compound & space group & system & functional & specific surface energy [J/m²] \\
\hline
orthorhombic Na2 S2 Zn1 & Ibam & (101)-oriented surface, terminated by Na over S & r2SCAN & 0.4 \\
rhombohedral Dy1 O1 P1 Zn1 & R-3m & (10-14)-oriented surface, terminated by ZnO over P & r2SCAN & 0.7 \\
monoclinic Ba5 O11 Ru2 & C2/c & (110)-oriented surface, terminated by Ba (out of Ba₃Ru₂) over O, half a layer of O, 2 O, Ba₂Ru₂ (out of Ba₃Ru₂) and 2 O & r2SCAN & 0.8 \\
orthorhombic ordered HgSe₀.₇₅S₀.₂₅ & Pmn2₁ & (010)-oriented surface, terminated by Hg₂SeS over Hg₂Se₂ & r2SCAN+rVV10 & 0.3 \\
BaZrGeO5 & C2/c & (100) surface, ending in O over O and BaZrGeO & r2SCAN & 0.6 \\
orthorhombic S3 Sc1 Y1 & Pnma & (100)-oriented surface, terminated by 2 S over Y & r2SCAN & 0.8 \\
monoclinic Co1 F4 Li1 & P2₁/c & (11-1)-oriented surface, terminated by F over LiCoF₂ & r2SCAN+U & 0.5 \\
triclinic As2 Co2 O8 Sr1 & P-1 & (001)-oriented surface, terminated by Sr over 2 O & r2SCAN+U & 0.7 \\
CrB-type ZrAl & Cmcm & (021) surface, ending in Al over Zr & r2SCAN & 1.9 \\
trigonal Mg2 O3 V1 & P-3m1 & (10-12)-oriented surface, terminated by Mg2 O3 V1 over Mg2 O3 V1 & r2SCAN+U & 1.2 \\
rhombohedral disodium tin hexahydroxide (Na₂Sn(OH)₆) & R-3 & (01-12)-oriented surface, terminated by H over O and Na & r2SCAN+rVV10 & 0.5 \\
trigonal Li3 Pr1 Sb2 & P-3m1 & (01-11)-oriented surface, terminated by half a layer of Li over Li and Sb & r2SCAN & 0.5 \\
orthorhombic Mn1 Si2 Sm1 & Cmcm & (010)-oriented surface, terminated by Si over Sm & r2SCAN & 1.5 \\
D022-TiGa₃ & I4/mmm & (112)-oriented surface, terminated by TiGa₃ over TiGa₃ & r2SCAN & 1.3 \\
monoclinic antimony orthophosphate (SbPO₄) & P2₁/m & (010)-oriented surface, terminated by O over SbPO₂ & r2SCAN+rVV10 & 0.7 \\
Rb2KScF6 & I4/m & (112) surface, ending in 2 F over F & r2SCAN & 0.4 \\
A15 Mo₃Ge & - & (211)-oriented surface, terminated by Mo over MoGe & r2SCAN & 2.5 \\
tetragonal As2 La1 Ru2 & I4/mmm & (103)-oriented surface, terminated by Ru over As & r2SCAN & 1.1 \\
BiF3 & Pnma & (001) surface, ending in 2 F over F & r2SCAN & 0.5 \\
monoclinic As1 S5 Sc6 & C2/m & (131)-oriented surface, terminated by As1 S5 Sc6 over As1 S5 Sc6 & r2SCAN & 0.7 \\
tetragonal dicobalt boride (Co₂B) & I4/mcm & (101)-oriented surface, terminated by Co over B & r2SCAN & 2.8 \\
BaMg2InSn & P4/nmm & (100) surface, ending in BaMg2InSn over BaMg2InSn & r2SCAN & 0.7 \\
Zr2V2C3 & C2/m & (31-1) surface, ending in V over Zr2C3 & r2SCAN & 2.0 \\
orthorhombic Ho6 Ni2 Sn1 & Immm & (100)-oriented surface, terminated by Ho over Ho and Ho₂Ni₂Sn & r2SCAN & 1.1 \\
monoclinic lithium dysprosium tetraphosphate (LiDyP₄O₁₂) & C2/c & (20-1)-oriented surface, terminated by O over O and P & r2SCAN & 0.8 \\
orthorhombic Ge1 Ni1 Zr1 & Pnma & (100)-oriented surface, terminated by half a layer of Zr over half a layer of Zr and Ni & r2SCAN & 2.3 \\
hexagonal Cu3 Pd2 Sr1 & P6/mmm & (10-11)-oriented surface, terminated by half a layer of Cu over Pd & r2SCAN & 1.3 \\
TlZnPO4 & P21 & (100) surface, ending in Tl over O & r2SCAN & 0.4 \\
monoclinic lanthanum orthoantimonate (LaSbO₄) & P2₁/c & (001)-oriented surface, terminated by O over LaO & r2SCAN & 1.0 \\
tetragonal Ni1 Zn4 & I4/m & (121)-oriented surface, terminated by Ni1 Zn4 over Ni1 Zn4 & r2SCAN & 1.1 \\
dolomite-type MnSn(BO₃)₂ & - & (10-14)-oriented surface, terminated by O over O and MnSnB₂O₂ & r2SCAN+U & 1.0 \\
orthorhombic Ca1 Ir2 O6 & Pnma & (110)-oriented surface, terminated by O over O, O and O & r2SCAN & 1.4 \\